ordered K₀.₅Na₀.₅ICl₂ (space group P-1) was studied in DFT (r2SCAN), where its average distance from Na to its 6 nearest neighbors equals 2.872 Å.
ordered Cs₁.₅Na₁.₅H₂F (space group Amm2) was studied in DFT (r2SCAN), where its average distance from Na to its 6 nearest neighbors equals 2.764 Å.
SnCoNa₂O₄ (space group P2/m) was studied in hybrid DFT (HSE06), where its average distance from Na to its 6 nearest neighbors equals 2.407 Å.